DFT results

CH2C(C)C(C)CH2O adsorbed on Ru(0001) precovered with 11.8 O per nm², 1.02 nm² cell / rev-vdW-DF2 / shortest bond from adsorbate C to surface Ru: 1.96 Å / shortest bond from adsorbate O to surface Ru: 2.10 Å / longest C-C bond length within the adsorbate: 1.50 Å / C-O bond length within the adsorbate: 1.44 Å